DFT results

We ran r2SCAN+rVV10 on PbSe (#186) and found that its electron DOS effective mass is 0.50 m₀, its Nc at 300 K is 9e+18 cm^-3, its splitting between the lowest and second-lowest conduction bands is 1.50 eV, its effective mass of holes is 0.30 m₀, its hole density-of-states effective mass is 0.84 m₀ and its effective density of states in the valence band at 300 K is 1.9e+19 cm^-3. Experimentally, PbSe (Fm-3m) has a hole mass of 0.34 m_e (weighted average).
When Ba2SiO2S2 (P21/m) is calculated with r2SCAN, the E above hull is 110 meV per atom, the cohesive energy is 5.48 eV atom⁻¹ and the theoretical density is 4.28 g cm⁻³.
When BiZnFeO5 (#14) is calculated with r2SCAN+U, the iron 3d occupation number per atom is 5.6, the iron 3d band centre (filled states only, valence band top at zero) is -5.64 eV, the oxygen 2p occupation number per atom is 5.1 and the oxygen 2p band centre (filled states only, valence band top at zero) is -2.72 eV.
When Nb3In (#123) is calculated with r2SCAN, the average Bader charge of Nb is 0.26 e and the average Bader charge of In is -0.79 e.
We ran HSE06 on Li3LuBr6 (#15) and found that its calculated band gap Eg is 5.66 eV.
We ran r2SCAN+U on BaCu4TiO(PO4)4 (#129) and found that its heat of formation is -2.28 eV atom⁻¹.
We ran r2SCAN+rVV10 on Ca2SnAs2 (#127) and found that its interband contribution to ε2 at 3 eV is 15 and its interband contribution to ε2 at 5 eV is 6.8.
When perovskite KMgH3 is calculated with r2SCAN, the energy separation between the two highest valence bands is 1.94 eV.